Calculated properties

PdAl2 in Fm-3m; r2SCAN, harmonic; min ω_opt(Γ) (r2SCAN, < 0 if imaginary) 241 cm-1; highest q = 0 phonon frequency from the analytic part of the r2SCAN dynamical matrix 279 cm-1; ω_min at cell-doubling q-points (r2SCAN, negative if imaginary) 87 cm-1; frequency of the most unstable phonon mode from r2SCAN (negative, or 0 if all modes are stable) 0 cm-1; highest r2SCAN phonon frequency 312 cm-1; r²SCAN mean phonon frequency 207 cm-1
Ruddlesden-Popper Ba2PbO4 in I4/mmm; r²SCAN; bulk modulus B 97 GPa
Ba5Sn3 in I4/mcm, (102) surface; r²SCAN; surface energy 0.50 J/m2
CaHf7O15 in P1; r²SCAN; G 85 GPa; Young's modulus E 221 GPa